First-principles data

Crystal; Space group; Case; Theory; Remark; Mean atomic volume [Å³/atom]
Zr3PtS6Se2; C2/m; -; rev-vdW-DF2; -; 21.9
WCo5; Cmmm; -; EAM (force field); doubtful: it relaxed to a cell whose proportions differ from the given one's by over 8%; 12.0
Ca2HfO4; I4/mmm; -; MACE-MPA-0 (machine-learned potential); -; 14.4
ZrSeS; P-4m2; +1% strain applied along the [100] axis; GFN1-xTB (tight binding); -; 25.5
AuCuSnTe3; P21/m; -; SOGGA; -; 24.6
ordered Hf0.5Zr0.5SnAs; P4mm; -; OFR2; -; 21.1
ordered Sr2InZn3Sn1.5Ge2.5; Fmm2; under biaxial strain of +1.5% in the (001) plane; PET-OMat-S (machine-learned potential); -; 24.4
B6As5Sb; Pm; under biaxial strain of -3% in the (100) plane; PET-OMat-S (machine-learned potential); -; 14.0